DFT results

Calculations on α-arsenic triselenide with r²SCAN+D3(BJ) yield a shortest distance from As to its first shell of neighbours of 2.390 Å and a longest distance from As to its first shell of neighbours of 2.447 Å.
Calculations on InAl₂GaAs₂Sb₂ (Pm, No. 6) with DFT (r2SCAN) yield a shortest distance from As to its first shell of neighbours of 2.437 Å and a longest distance from As to its first shell of neighbours of 2.626 Å.
Calculations on InGa₂AlN₂As₂ (Pm, No. 6) with DFT (r2SCAN) yield a shortest distance from As to its first shell of neighbours of 2.342 Å and a longest distance from As to its first shell of neighbours of 2.520 Å.